Simulation summary

Formula	System	Functional	Remark	Result
pristine monoclinic ZrO2(-111)	surface Zr atom (bonded to 6 O, and to I of the adsorbate; 1.3 Å below the adsorbate-free surface's top heavy atom; one of 3 alike) beside reacted SiH2I2 (split into H2ISi (on O and Zr) and I (on Zr)), surface coverage 0.75 nm⁻²	HSE06 ΔSCF on r2SCAN+rVV10 geometries	its lab check passed, but had no case like this; other products may be lower; less sure for a transition metal in a compound	zirconium 3d5/2 core-electron binding energy shift (ΔCEBE) from the same level in the substrate -0.05 eV
bare, unpassivated (0001) surface of the α polymorph of Al2O3	Zr atom (bonded to 4 Cl, and to 3 O of the surface) of intact adsorbed ZrCl4, surface coverage 0.73 nm⁻²	r2SCAN ΔSCF on r2SCAN+rVV10 geometries	not checked against measurements; less sure, as electrons probably drifted into a level that the hole pulls down; less sure for a transition metal in a compound	Zr 3d5/2 core-level shift with respect to Zr bound to 4 Cl atoms in gaseous ZrCl4 -1.36 eV; screening contribution to the Zr 3d5/2 binding energy shift with respect to Zr bound to 4 Cl atoms in gaseous ZrCl4 -1.16 eV
hydroxylated α-cristobalite SiO2(101) (single silanols, 4.9 OH/nm²)	Zr atom (in Cl3Zr; bonded to 3 Cl, and to 2 O of the surface) of the adsorbed product of the step O-SiMe3* + ZrCl4 → O-ZrCl3* + SiMe3Cl (earlier: SiMe3(NMe2) binds at O-H and loses NMe2 as HNMe2), surface coverage 0.61 nm⁻²	r2SCAN ΔSCF on r2SCAN+rVV10 geometries	not checked against measurements; the product may have lower forms; less sure for a transition metal in a compound	Zr 3d5/2 core-level shift with respect to Zr bound to 4 Cl atoms in gaseous ZrCl4 -0.89 eV; Zr 3d5/2 initial-state shift vs. Zr bound to 4 Cl in ZrCl4(g) -0.32 eV; screening contribution to the Zr 3d5/2 binding energy shift with respect to Zr bound to 4 Cl atoms in gaseous ZrCl4 -0.57 eV